Computed values

Crystal	Space group	Case	Functional	Result
D022 VNi3	I4/mmm	+1.6% uniaxial strain along [001], other dimensions held	DFT (r2SCAN)	average nearest-neighbour interatomic distance 2.468 Å; minimum first-shell distance around Ni 2.468 Å; longest center-to-vertex distance in the Ni coordination polyhedron 2.515 Å
SrZn2In	No. 216	at the lattice parameters of SrMg2In	DFT (r2SCAN)	average nearest-neighbour interatomic distance 3.280 Å; average of the 8 shortest interatomic distances from the Zn site 3.280 Å
Al3PAs2	I-4m2	+1.6% biaxial strain in the (110) plane, other dimensions held	DFT (r2SCAN)	average nearest-neighbour interatomic distance 2.445 Å; minimum first-shell distance around Al 2.418 Å; longest center-to-vertex distance in the Al coordination polyhedron 2.473 Å
Mg3Hf2TiIr3Ga3	No. 44	(001) biaxial strain, ε_∥ = +3.6%, ε_⊥ = 0	DFT (r2SCAN)	average nearest-neighbour interatomic distance 2.747 Å; minimum first-shell distance around Mg 2.688 Å; longest center-to-vertex distance in the Mg coordination polyhedron 3.383 Å
RuIn3	No. 136	(110) biaxial strain, ε_∥ = +2%, ε_⊥ = 0	DFT (r2SCAN)	average nearest-neighbour interatomic distance 2.701 Å; minimum first-shell distance around Ru 2.655 Å; longest center-to-vertex distance in the Ru coordination polyhedron 3.179 Å
Y5Pb2O12	No. 12	at the lattice parameters of Y5Ge2O12	DFT (r2SCAN)	average nearest-neighbour interatomic distance 2.144 Å; average of the 6 shortest interatomic distances from the Pb site 2.093 Å
NiCuIn4	No. 123	at the lattice parameters of NiAgIn4	DFT (r2SCAN)	average nearest-neighbour interatomic distance 2.738 Å; average of the 8 shortest interatomic distances from the Cu site 2.797 Å
Y4GaN5	No. 71	at the lattice parameters of Sc4GaN5	hybrid DFT (HSE06)	average nearest-neighbour interatomic distance 2.177 Å; average of the 6 shortest interatomic distances from the Y site 2.243 Å
CaAg4P2	No. 65	(001) biaxial strain, ε_∥ = +1.6%, ε_⊥ = 0	DFT (r2SCAN)	average nearest-neighbour interatomic distance 2.613 Å; minimum first-shell distance around Ag 2.662 Å; longest center-to-vertex distance in the Ag coordination polyhedron 2.944 Å
MgYSn2	P4/mmm	+1.5% shear strain between [001] and [110]	DFT (r2SCAN)	average nearest-neighbour interatomic distance 3.209 Å; minimum first-shell distance around Sn 3.209 Å; longest center-to-vertex distance in the Sn coordination polyhedron 3.362 Å
Lu2PdAg	No. 123	at the lattice parameters of Sc2PdAg	DFT (r2SCAN)	average nearest-neighbour interatomic distance 2.888 Å; average of the 14 shortest interatomic distances from the Lu site 3.099 Å
HgCd2Sn2Te5	No. 44	at the lattice parameters of HgPb2Sn2Te5	DFT (r2SCAN)	average nearest-neighbour interatomic distance 3.085 Å; average of the 6 shortest interatomic distances from the Cd site 3.139 Å
NbRhGe	No. 216	uniaxially strained by +1.5% along [110], zero transverse strain	DFT (r2SCAN)	average nearest-neighbour interatomic distance 2.577 Å; minimum first-shell distance around Ge 2.578 Å; longest center-to-vertex distance in the Ge coordination polyhedron 2.593 Å
SbPTeSe2	No. 8	at the lattice parameters of SbAsTeSe2	r2SCAN+D3(BJ)	average nearest-neighbour interatomic distance 2.545 Å; mean first-shell distance at the P site 2.365 Å
Ge3N4	P31c	+3.6% biaxial strain in the (11-20) plane, other dimensions held	DFT (r2SCAN)	average nearest-neighbour interatomic distance 1.868 Å; minimum first-shell distance around N 1.859 Å; longest center-to-vertex distance in the N coordination polyhedron 1.897 Å
Sr3PtO4	I4/mmm	on the lattice of Ba3PtO4	hybrid DFT (HSE06)	average nearest-neighbour interatomic distance 2.321 Å; mean first-shell distance at the Sr site 2.790 Å